DFT results

vdW-DF2 predicts that BaNiS2 (space group P4/nmm, #129) (+2% strain along [110], no Poisson relaxation) has a calculated Eg of 0.00 eV.

DFT (PBEsol) gives a nanosheet of NbRhS4 a calculated Eg of 0.21 eV.

LDA (VWN) gives MoSeTe (space group P-6m2, #187) (-4.5% biaxial strain in (0001), no Poisson relaxation) (remark: doubtful: the gap is so narrow that the bands may be crossed or inverted) a calculated Eg of 0.10 eV.

PBE0 gives Sc5YN6 (space group P4/mmm, #123) a calculated Eg of 1.53 eV.